{"compound": "SrIrSiGe₂", "space_group": "Fmm2, no. 42", "method": "rMS-RPBEl", "remark": "doubtful: it includes the strain energy of another functional's geometry", "excess enthalpy over a mechanical mixture of I4mm SrIrGe₃ and I4mm SrIrSi₃ [meV per atom]": 23.42}